MgTiCl6 in R-3 by GGA-PBEsol => bulk modulus K 26 GPa
LaRuSbO6 in P312, No. 149 by optPBE-vdW => bulk modulus K 133 GPa
Ag2CdSiSSe3 in Cm, No. 8 by MACE-MPA-0 (machine-learned potential) => bulk modulus K 46 GPa
ZrGe3 in Cmcm by r2SCAN meta-GGA => bulk modulus K 107 GPa